Calculated properties

InN, (0001) biaxial strain, ε = -2.25%
functional: PBE0
calculated band gap: 1.41 eV
measured: unstrained InN (P63mc): band gap = 0.7 eV (300 K, direct)

rhombohedral YCrO3 (R-3c), (0001) biaxial strain, ε = -0.5%
functional: r2SCAN meta-GGA
largest on-site spin moment: 2.754 μB
measured: unstrained YCrO3 (orthorhombic perovskite, Pnma): ordered moment = 3 μB (for Cr, neutron diffraction)

perovskite LaInO3
functional: DFT (PBEsol)
total energy with respect to the R-3c structure: -47.20 meV per atom

monoclinic AgCuS2 (P21/c), (001) biaxial strain, ε = +2.4%
functional: DFT (PBE)
volume per atom: 20.3 Å^3/atom

cubic Sc3TiN4 (Pm-3m)
functional: DFT (PBEsol)
volume per atom: 10.6 Å^3/atom

InAl3O6 (R3)
functional: DFT (PBE)
remark: without LO-TO splitting
highest phonon wavenumber at q = 0 (without LO–TO splitting): 685 cm⁻¹

orthorhombic Fe3Co4Pt (Cmmm), -2.4% [001] uniaxial strain
functional: MACE-MPA-0 (machine-learned potential)
volume per atom: 12.2 Å^3/atom

trigonal PbSiCSn (P3m1)
functional: rVV10
average DOS within approximately ±0.4 eV of the Fermi level: 0.364 states/eV per atom

rhombohedral Li2NbOsO6 (R-3)
functional: DFT (PBEsol)
net magnetic moment μ: 0.18 μB per atom

rhombohedral MgZnSSe (R3m)
functional: DFT (PBE)
volume per atom: 23.4 Å^3/atom

wurtzite CdSe
functional: DFT (PBE)
bulk modulus B: 45 GPa
measured: bulk modulus = 53 GPa

tetragonal PtNiGa2 (P4/mmm)
functional: DFT (PBEsol)
volume per atom: 13.4 Å^3/atom